Calculations on the reaction Ir(cod)(Cp)* → Ir(cyclo[CCH2CH2CHCHCH2CH2CH])(Cp)* + H* on Ir(211) precovered with 7.7 NH per nm² (1.82 nm² cell, cod: 1,5-cyclooctadiene) with rev-vdW-DF2 (remark: this method missed its lab check on clean surfaces' barriers; the clean surface was searched harder than the layer; it binds differently on the clean surface) yield a change in transition-state energy from the clean surface, with both energies relative to the gas of 2.93 eV.